Computed values

ωB97M-V//ωB97X-D3(BJ) gives the gas-phase dissociation SnMe3(OMe) → SnMe2(OMe) + CH3 (remark: not checked against measurements) a bond dissociation energy at 0 K of 2.94 eV.
r2SCAN predicts that an In atom (bonded to 5 O; 3.48 Å from the defect) at interstitial H (charge +1; as a hydroxyl; nearest metals Ga at 2.4 Å, In at 2.7 Å, In at 2.8 Å, Ga at 2.9 Å and Zn at 3.0 Å) in amorphous 2:1:1 indium-gallium-zinc oxide (remark: such values missed their lab check, which had only other elements; a learned potential made the glass) has a C_Q(¹¹⁵In) of 255 MHz and an EFG tensor asymmetry of 0.41.